When Os on Zr's site in monoclinic ZrO2 [P21/c] (charge 0, spin 1, about C1 symmetry, nucleus: Zr with 7 O at 2.04 to 2.31 Å, 3.41 Å from the atom with the most spin) is calculated with PBEsol on HSE06 geometries (remark: hardly checked against measurements for such a metal; the isotropic part is numerically unsure by about 3 MHz; the isotropic part lacks core polarization), the a$_{iso}$(⁹¹Zr) is -7.61 MHz.